Calculated properties

MoNiPt (space group Imm2, orthorhombic); r2SCAN; avg. Bader vol. (Mo) 12.9 Å³; avg. Bader vol. (Ni) 11.1 Å³; avg. Bader vol. (Pt) 17.0 Å³
C9H6O (space group P212121, orthorhombic); r2SCAN+rVV10; avg. Bader vol. (C) 11.6 Å³; avg. Bader vol. (H) 6.1 Å³; avg. Bader vol. (O) 18.3 Å³
TiPt12In3 (space group P4/mmm, tetragonal); r2SCAN; avg. Bader vol. (Ti) 8.7 Å³; avg. Bader vol. (Pt) 17.2 Å³; avg. Bader vol. (In) 12.8 Å³
MoPt2Cu (space group P4/mmm, tetragonal); r2SCAN; avg. Bader vol. (Mo) 12.5 Å³; avg. Bader vol. (Pt) 17.0 Å³; avg. Bader vol. (Cu) 10.6 Å³
Hf3CoBi (space group P21/m, monoclinic); r2SCAN; avg. Bader vol. (Hf) 17.6 Å³; avg. Bader vol. (Co) 17.7 Å³; avg. Bader vol. (Bi) 33.1 Å³
Cu8Ga (space group I4/mmm, tetragonal); r2SCAN; avg. Bader vol. (Cu) 11.7 Å³; avg. Bader vol. (Ga) 12.5 Å³
LaPd5InP2 (space group P4/mmm, tetragonal); r2SCAN; avg. Bader vol. (La) 19.4 Å³; avg. Bader vol. (Pd) 16.9 Å³; avg. Bader vol. (In) 15.7 Å³; avg. Bader vol. (P) 16.0 Å³
Zr8Co2Pt (space group C2/m, monoclinic); r2SCAN; avg. Bader vol. (Zr) 18.1 Å³; avg. Bader vol. (Co) 22.5 Å³; avg. Bader vol. (Pt) 31.2 Å³
FeCoB (space group Fmmm, orthorhombic); r2SCAN; avg. Bader vol. (Fe) 9.3 Å³; avg. Bader vol. (Co) 9.7 Å³; avg. Bader vol. (B) 7.5 Å³
Sc2VO5 (space group Pna21, orthorhombic); r2SCAN+U; avg. Bader vol. (Sc) 8.6 Å³; avg. Bader vol. (V) 6.9 Å³; avg. Bader vol. (O) 12.8 Å³
AcBeGeH (space group P3m1, trigonal); r2SCAN; avg. Bader vol. (Ac) 24.4 Å³; avg. Bader vol. (Be) 4.0 Å³; avg. Bader vol. (Ge) 33.5 Å³; avg. Bader vol. (H) 8.1 Å³
SrPtBi2 (space group Cmcm); r2SCAN+rVV10; avg. Bader vol. (Sr) 21.8 Å³; avg. Bader vol. (Pt) 28.0 Å³; avg. Bader vol. (Bi) 33.7 Å³
C15H6BrF4N (space group P-1); r2SCAN+rVV10; avg. Bader vol. (C) 9.7 Å³; avg. Bader vol. (H) 6.4 Å³; avg. Bader vol. (N) 23.4 Å³; avg. Bader vol. (Br) 35.0 Å³; avg. Bader vol. (F) 14.2 Å³
Sc6HfZr5 (space group C2/m, monoclinic); r2SCAN; avg. Bader vol. (Sc) 15.7 Å³; avg. Bader vol. (Hf) 35.6 Å³; avg. Bader vol. (Zr) 30.8 Å³
Ag3Zn2 (space group C2/m); r2SCAN; avg. Bader vol. (Ag) 17.5 Å³; avg. Bader vol. (Zn) 13.6 Å³
Ta5Nb4Mo (space group P4/mmm, tetragonal); r2SCAN; avg. Bader vol. (Ta) 18.1 Å³; avg. Bader vol. (Nb) 17.1 Å³; avg. Bader vol. (Mo) 18.3 Å³
RhAsO4 (space group Cmmm, orthorhombic); r2SCAN; avg. Bader vol. (Rh) 11.1 Å³; avg. Bader vol. (As) 6.5 Å³; avg. Bader vol. (O) 10.5 Å³
AgHf4S8 (space group R-3m, rhombohedral); r2SCAN; avg. Bader vol. (Ag) 19.3 Å³; avg. Bader vol. (Hf) 12.3 Å³; avg. Bader vol. (S) 28.4 Å³
Pd7SnBi2P2 (space group I4/mmm, tetragonal); r2SCAN; avg. Bader vol. (Pd) 18.1 Å³; avg. Bader vol. (Sn) 16.0 Å³; avg. Bader vol. (Bi) 26.0 Å³; avg. Bader vol. (P) 17.6 Å³
YAgGa (space group P-6m2, hexagonal); r2SCAN; avg. Bader vol. (Y) 16.2 Å³; avg. Bader vol. (Ag) 24.7 Å³; avg. Bader vol. (Ga) 22.3 Å³
C5H16CdCl2O9P2 (space group P-1, triclinic); r2SCAN+rVV10; avg. Bader vol. (Cd) 14.5 Å³; avg. Bader vol. (H) 4.9 Å³; avg. Bader vol. (C) 9.1 Å³; avg. Bader vol. (P) 3.4 Å³; avg. Bader vol. (O) 16.6 Å³; avg. Bader vol. (Cl) 28.5 Å³
BaSc(BO3)2 (space group C2/c, monoclinic); r2SCAN; avg. Bader vol. (Ba) 24.5 Å³; avg. Bader vol. (Sc) 8.5 Å³; avg. Bader vol. (B) 1.6 Å³; avg. Bader vol. (O) 16.2 Å³
KSi (space group P-43n, cubic); r2SCAN; avg. Bader vol. (K) 24.5 Å³; avg. Bader vol. (Si) 38.3 Å³
NaYTeS (space group R3m, rhombohedral); r2SCAN+rVV10; avg. Bader vol. (Na) 9.7 Å³; avg. Bader vol. (Y) 15.4 Å³; avg. Bader vol. (Te) 45.3 Å³; avg. Bader vol. (S) 35.5 Å³